formula, space group, system, functional, remark, result
titanium nitride (TiN), Fm-3m, "migration of the phosphorus interstitial, kick-out configuration with P in place of N at the energy minimum, taken at the highest saddle for 3D migration, with 2 N and 2 Ti around P", DFT-r2SCAN, -, shortest P-N interatomic distance 1.77 Å; shortest P-Ti interatomic distance 2.11 Å; distance from P to the nearest ideal N lattice site 1.50 Å; P jump distance 1.49 Å
"heavily oxygen-doped AlN (P63mc, 6.25% of the nitrogen replaced, 3.0×10²¹ dopant atoms/cm³)", -, "neutral dopants in a periodic supercell, undoped r2SCAN lattice parameters, without SOC", HSE06 on r²SCAN geometries, not checked against measurements; its carriers are neither clearly free nor bound, "doped-to-undoped conduction band velocity ratio at the filling level for one electron per dopant, corrected for supercell band folding 1; unfolded conduction band (CB) weight at the Fermi level for an electron density equal to the dopant density 89 %; O contribution to the conduction band at the energy reached by filling it with one electron per dopant 4.8 %; replaced-atom character of the undoped conduction band at the energy corresponding to a filling of one electron per dopant 1.2 %"
oxygen loss from adsorbed N2O (N2O* → N2* + O*) on the Ir(111) slab carrying 1.9 preadsorbed C5H4Me groups per nm², -, cell cross-section 1.61 nm^2, harmonic transition-state theory on RPBE//rev-vdW-DF2, "the reactant is unbound in this method, so this means little", log10 of the forward rate constant in s⁻¹ at 200 °C 12.6; log10 of the forward rate constant in s⁻¹ at 300 °C 12.7; log10 of the forward rate constant in s⁻¹ at 400 °C 12.8
polar orthorhombic hafnia, Pca21, "carbon dopant on an oxygen site next to a zirconium dopant on a hafnium site (CO–ZrHf), charge +1, spin 1/2, on the O site with 4 Hf at a mean 2.18 Å, about C1 symmetry, nucleus: Zr with 7 O at 1.97 to 2.80 Å and 1 C at 2.25 Å, part of the defect, 2.25 Å from the atom with the most spin", DFT-HSE06, the isotropic part is numerically unsure by about 3 MHz; the electron may be partly the host's own; the isotropic part lacks core polarization, ⁹¹Zr isotropic hyperfine coupling constant 6.58 MHz
aluminum nitride (AlN), -, "silicon dopant on an aluminum site next to an aluminum vacancy (SiAl–VAl), charge -1, spin 1/2, about C1 symmetry, nucleus: Si with 4 N at 1.68 to 1.81 Å, part of the defect, 5.02 Å from the atom with the most spin", DD-PBE0 on HSE06 geometries, -, net unpaired spin inside the atomic Voronoi polyhedron 0.000 electrons
the aqueous cleavage of the Si-O bond of SiF3-OSi(CH3)3 (a cluster model of a silylated oxide or low-k film) by water, -, "3 further explicit waters, in pure water, associative path", PBE0-D3(BJ)/SMD//B3LYP-D4, this method missed its lab check, ΔG of the product complex vs. separated reactants (25 °C) 23.9 kJ/mol
Al2O3 bulk, R-3c, etch reaction 1/2 Al2O3(s) + 3 HCl(g) + CH3CN(g) → AlCl3(CH3CN)(g) + 1.5 H2O(g), HSE06-D3(BJ)//r²SCAN+rVV10, only r2SCAN+rVV10 has a lab check's verdict, overall energy of reaction per atom etched 0.27 eV
"bare tetragonal SrTiO3(001), SrO-ended", -, "ordered monolayer of the thiol C10H5F17S (R-SH → RS* + H*, R = 1H,1H,2H,2H-perfluorodecyl, H* on a surface anion), packing density 1.65 molecules/nm², 1 per supercell", rev-vdW-DF2, this kind of calculation missed its lab check; such tilts were far too large, θ_tilt of the chains (vs surface normal) 70 deg